Computed values

At the r²SCAN level, the calcium indium iron oxide Ca3InFeO6 (R-3c, no. 167) shows a magnetic moment per atom of 0.00 Bohr magnetons per atom.

According to PBEsol, In2PAs (P-4m2, no. 115) (remark: without LO-TO splitting) has a maximum zone-center phonon frequency (no LO-TO splitting) of 311 1/cm.

According to mBJ, Zn6Se3TeS2 (P2, no. 3) has a calculated band gap E_g of 1.64 eV.

At the PBEsol level, the hafnium zirconium niobium oxide Hf2ZrNbO8 (Pmm2, no. 25) (under biaxial strain of +0.8% in the (001) plane) shows a unit-cell edge length a of 3.590 Å, a b-axis length of 7.178 Å, a c-axis length of 5.083 Å, a crystallographic density D_x of 8.482 g/cm3, a mean distance to the closest neighbouring atom of 2.064 Å and a minimum first-shell coordination distance d_min of Nb of 2.038 Å.

According to MACE-MPA-0 (machine-learned potential), the cesium rubidium chloride CsRbCl8 (Pc, no. 7) (under biaxial strain of +1.5% in the (100) plane) has a strain energy per atom of 0.216 meV/atom and a direction-averaged in-plane stress σ_ip (positive for tension) of 0.059 GPa.

At the PBEsol level, the scandium gallium aluminum nitride Sc2GaAlN4 (P3m1, no. 156) (under biaxial strain of -0.8% in the (0001) plane) shows a lattice strain Δd/d_0 of the (0001) planes of 0.830 %.

According to MACE-MPA-0 (machine-learned potential), the strontium calcium zirconium oxide SrCaZr2O6 (Pmm2, no. 25) has a minimum optical phonon frequency ω_min at the Γ point (imaginary modes negative) of 80.78 1/cm.

At the PBE level, the potassium lanthanum ruthenium sulfide KLaRu2S6 (P4/mmm, no. 123) shows a cell volume per atom of 20.8 Å³ per atom.

At the PBE level, SnAl2 (Immm) shows a cell volume per atom of 20.8 Å³ per atom.

According to r²SCAN, B2 CoAl (under biaxial strain of +1% in the (110) plane) has a cell volume per atom of 11.4 Å³ per atom.

At the PET-OMAD-S+D3(BJ) (machine-learned potential) level, Ga5AlP3As3 (Pm) (+1.2% biaxial strain in the (010) plane) shows a strain energy per atom of 2.880 meV/atom and a direction-averaged in-plane stress σ_ip (positive for tension) of 1.836 GPa.

At the r²SCAN level, the indium aluminum oxide In3AlO6 (R3, no. 146) (under biaxial strain of +0.5% in the (11-20) plane) shows a calculated smallest valence-to-conduction band gap at the same k-point of 2.466 eV.